We ran r2SCAN+rVV10 on the reaction As-As + HF → As-F + H-As of one molecule with one As-As bond in As2Se3 with an amorphous structure (at one 2.55 Å bond picked for a low transition state, with the attacked As bonded to 2 Se and 1 As, and the leaving As to 2 Se and 1 As at angles of 101° and 103° to the bond, at the transition state) (remark: a learned potential made the glass; other bonds change too; the highest of 3 saddles) and found that its ν_imag (rest of the glass frozen) is 305 cm^-1, its attacked arsenic to leaving arsenic distance is 2.52 angstrom, its As(attacked)–F(molecule) distance is 3.83 angstrom, its d(F_molecule–H_transferred) is 1.54 angstrom and its distance between the leaving-group arsenic and the transferring hydrogen is 1.57 angstrom. When the reaction Ge-Se + NH3 → Ge-NH2 + H-Se of one molecule with one Ge-Se bond in amorphous GeSe2 (at one 2.4 Å bond picked as typical, with the attacked Ge bonded to 4 Se, and the leaving Se to 2 Ge at an angle of 101° to the bond, at the transition state) is calculated with r2SCAN+rVV10 (remark: a learned potential made the glass; the highest of 2 saddles; a higher saddle may lie on the way), the ν_imag (rest of the glass frozen) is 159 cm^-1, the distance of the departing selenium atom from the attacked germanium atom is 4.43 angstrom, the Ge(attacked)–N(molecule) distance is 1.85 angstrom, the d(N_molecule–H_transferred) is 2.25 angstrom and the distance between the leaving-group selenium and the transferring hydrogen is 1.48 angstrom. When the reaction Ge-Ge + HCl → Ge-Cl + H-Ge of one molecule with one Ge-Ge bond in GeSe with an amorphous structure (at the TS, representative 2.47 Å Ge–Ge bond, attacked Ge with 2 Se + 2 Ge neighbours, leaving Ge with 2 Se + 2 Ge neighbours at 91°, 102°, 151° to the bond) is calculated with r2SCAN+rVV10 (remark: a learned potential made the glass; the highest of 2 saddles; a higher saddle may lie on the way), the ν_imag (rest of the glass frozen) is 151 cm^-1, the attacked germanium to leaving germanium distance is 3.15 angstrom, the Ge(attacked)–Cl(molecule) distance is 4.51 angstrom, the d(Cl_molecule–H_transferred) is 2.26 angstrom and the distance between the leaving-group germanium and the transferring hydrogen is 1.58 angstrom. When the reaction La-O + H2S → La-SH + H-O of one molecule with one La-O bond in La2Si2O7 with an amorphous structure (at one 2.41 Å bond picked for a low transition state, with the attacked La bonded to 7 O, and the leaving O to 1 Si and 2 La at angles of 97° and 121° to the bond, at the transition state) is calculated with r2SCAN+rVV10 (remark: a learned potential made the glass; other bonds change too; the attacked bond doesn't fully break), the ν_imag (rest of the glass frozen) is 356 cm^-1, the distance of the departing oxygen atom from the attacked lanthanum atom is 2.53 angstrom, the La(attacked)–S(molecule) distance is 3.61 angstrom, the d(S_molecule–H_transferred) is 1.52 angstrom and the distance between the leaving-group oxygen and the transferring hydrogen is 1.39 angstrom. When the reaction Si-O + H2 → Si-H + H-O of one molecule with one Si-O bond in amorphous Si44O66 cell representing SiOₓ at x = 1.5 (at one 1.62 Å bond picked as typical, with the attacked Si bonded to 3 O and 1 Si, and the leaving O to 2 Si at an angle of 148° to the bond, at the transition state) is calculated with r2SCAN+rVV10 (remark: the glass is a bond-switching model), the ν_imag (rest of the glass frozen) is 925 cm^-1, the distance of the departing oxygen atom from the attacked silicon atom is 1.96 angstrom, the Si(attacked)–H(attacking, from the molecule) distance is 1.63 angstrom, the r(attacking H···transferred H) is 1.04 angstrom and the distance between the leaving-group oxygen and the transferring hydrogen is 1.18 angstrom.